Simulation summary

DFT-r2SCAN predicts that MgPd7As2 (I4/mmm) has a number of 4d electrons per palladium atom in filled states of 9.3, a Pd 4d-band center vs. EF (occupied states) of -3.08 eV, a number of 4s electrons per arsenic atom in filled states of 1.6, an As 4s-band center vs. EF (occupied states) of -12.24 eV, a number of 4p electrons per arsenic atom in filled states of 3.5 and an As 4p-band center vs. EF (occupied states) of -4.96 eV.
r2SCAN+U predicts that K2Np3O8(SeO3)2 (P-1, No. 2) has an EFG Vzz (K) of 0.55 ×10²¹ V/m², an EFG asymmetry parameter η at the K site of 0.73, an abs(CQ) for K of 0.795 MHz, a maximum potassium nuclear quadrupole resonance (NQR) frequency of 0.431 MHz, an EFG Vzz (Se) of -35.3 ×10²¹ V/m² and an EFG asymmetry parameter η at the Se site of 0.11.
DFT-r2SCAN gives CoPt12In3 (P4/mmm, No. 123) a mean Bader basin volume V_Bader of Co of 9.8 Å3, a mean Bader basin volume V_Bader of Pt of 17.0 Å3 and a mean Bader basin volume V_Bader of In of 12.7 Å3.
DFT-r2SCAN predicts that Mn4ZnGaC2 (P-6m2, No. 187) has a NN Mn–C separation of 1.97 Å, a NN Mn–Ga separation of 2.65 Å and a NN Mn–Zn separation of 2.69 Å.